Q: What does r2SCAN+rVV10 give for the etch step (*C)3Si(OH) + H2O(g) → (*C)2Si(OH)2 + *CH (H2O breaking the Si-C back bond) on OH-functionalized (0001) surface of 4H-SiC (one Si–OH bond per top Si atom) (A_cell = 0.98 nm²) (remark: this method missed its lab check on barriers; a higher saddle may lie on the way; on the hexagonally stacked one of this polytype's two terraces; the saddle covers only a later part of the step; the saddle covers only part of the step)?
A: The reverse activation barrier is 1.15 eV.

Task: estimate the transition-state theory on r2SCAN+rVV10 result for the reaction O-[C4H12NSi]* + Hf(NEtMe)4 → O-Hf(NEtMe)3* + [C4H12NSi]NEtMe (Hf(NEtMe)4 = tetrakis(ethylmethylamido)hafnium) at a full inhibitor layer of bis(dimethylamino)dimethylsilane (bound by SiMe2(NMe2)2 + H* → SiC4H12N* + C2H7N; 1.7 per nm²), less one molecule per cell, on amorphous HfO2 with 6.7 OH per nm² (1.19 nm² cell, gas at 10 Pa) (remark: not checked against measurements; crowded by its periodic images; from a constrained structure, not a true saddle; one patch of a glass that a learned potential made; with estimated vibrations).
Answer: log10(net TOF / s⁻¹) at 150 °C, without competing reactions -6.1, log10(net TOF / s⁻¹) at 250 °C, without competing reactions -5.9 and log10(net TOF / s⁻¹) at 350 °C, without competing reactions -6.1

Task: estimate the optB88-vdW//rev-vdW-DF2 result for NH₃ adsorbed on the Ru(101̄1) surface (remark: the same calculation in rev-vdW-DF2 missed its lab check on binding energies).
Answer: free energy of adsorption with harmonic vibrational contributions at 200 °C and 10 Pa -0.11 eV, free energy of adsorption with harmonic vibrational contributions at 300 °C and 10 Pa 0.10 eV and free energy of adsorption with harmonic vibrational contributions at 400 °C and 10 Pa 0.31 eV

Task: estimate the HSE06 on r2SCAN geometries result for an O atom (bonded to 2 In and 1 Zn; 2.66 Å from the defect) at interstitial H (charge -1; as H on metal; nearest metals Zn at 1.8 Å, In at 1.9 Å, Ga at 2.6 Å, Zn at 2.7 Å and Ga at 3.4 Å) in low-density a-InGaZnO₄ (ρ = 5.53 g/cm³) (remark: such values missed their lab check; a learned potential made the glass; usually not the lowest form at this charge).
Answer: C_Q (e²qQ/h) of ¹⁷O 4.02 MHz

Task: estimate the ωB97X-D3(BJ) result for gaseous SiF(OMe)2⁻ (singlet, anion of: fluorodimethoxosilicon).
Answer: zero-point energy EZP 2.352 eV

Task: estimate the harmonic transition-state theory on optB88-vdW//rev-vdW-DF2 result for the reaction CH3CH(CH2)OH* → CH3CH(CH)OH* + H* on Co(0001) (remark: the same calculation in rev-vdW-DF2 missed its lab check on barriers).
Answer: base-10 logarithm of the forward reaction rate constant in s⁻¹ at 200 °C 9.2, base-10 logarithm of the forward reaction rate constant in s⁻¹ at 300 °C 9.9, base-10 logarithm of the forward reaction rate constant in s⁻¹ at 400 °C 10.4 and log10 kb (s⁻¹ per site, unit coverages) at 300 °C 7.9

Task: estimate the HISS result for nitrogen on the oxygen site with added hydrogen near the interface of a-Al₂O₃ on a-InGaZn₄O₇ (at a depth of 6.4 Å in amorphous InGaZn₄O₇ from interface 1) (remark: one site in one model; shallow levels aren't counted; includes a wider rearrangement of the stack; its depth differs with its charge).
Answer: equilibrium charge state for EF = E_VBM of a-InGaZn₄O₇ 4 e and charge state of lowest formation energy at the conduction band minimum of amorphous InGaZn₄O₇ 0.00 e

Task: estimate the RPBE//rev-vdW-DF2 result for the reaction Mo(C2H4)Cp2Cl* → MoCp2Cl* + C2H4* on Mo(110) (remark: this method puts whole depositions too far uphill).
Answer: energy change of the surface reaction, each species adsorbed on its own -0.24 eV